VPd4Cu3 (Pmma) was studied in DFT-LDA, where its density of states within about 0.4 eV of the Fermi level equals 0.786 states/eV per atom.
Within r2SCAN+SOC, Cl on the N site in V3Ga2N (P4132) (1 out of 4) is found to have a substitution energy of 3.24 eV.
Within DFT (PBEsol), a neutral Se vacancy (site 1 of 2) in Zn8S5Se2Te (P3m1) (48-atom supercell, elemental reference states) is found to have a formation energy of 3.40 eV.
W on the Si site in fluorite-type CoSi2 (Fm-3m) (1 out of 16) was studied in rev-vdW-DF2, where its density of states within about 0.4 eV of the Fermi level equals 0.358 states/eV per atom.